DFT results

Compound  Theory  Orbital magnetic moment of the most magnetic atom (PBEsol) [μB]
L10 FeAu  PBEsol with spin-orbit coupling in second variation  0.066